DD-RSH-CAM gives Cu on Si's site in diamond cubic Si (Fd-3m) a closest copper–silicon distance, charge state -2 of 2.25 angstrom and an off-centre displacement of the Cu atom at charge -2 of 0.02 angstrom. r2SCAN meta-GGA gives an O atom (bonded to 1 In and 2 Zn at 1.96 to 2.06 Å) in amorphous InGaZnO4 of low density (5.53 g/cm³) (defect-free, quenched sample 5) (remark: such values missed their lab check; a learned potential made the glass; the sign means little, as η is near 1) a C_Q(¹⁷O) of -5.19 MHz and an EFG tensor asymmetry of 0.99.